Computed values

Calculations on Al on Zn's site next to Mg on Zn's site in wurtzite ZnO (P63mc) (charge +1) with r2SCAN meta-GGA yield a QTAIM charge of a single Zn atom 4.0 Å away from the defect centre of 1.28 e and a Zn Bader charge (mean of 2 atoms, 4.6 Å from defect centre) of 1.28 e.
Calculations on a gallium interstitial in GaInO4Zn (P2/m, No. 10) (Ga and Zn ordered in rows, charge +3, atom: Zn with 5 O at 1.89 to 2.28 Å, 2 Ga at 2.61 to 2.62 Å and 3 In at 2.70 to 2.75 Å, part of the defect) with r2SCAN meta-GGA (remark: metastable, as the same atoms form a lower defect) yield a ground-state Bader charge of Zn of 1.22 e and a change in Zn Bader charge relative to the perfect crystal of -0.11 e.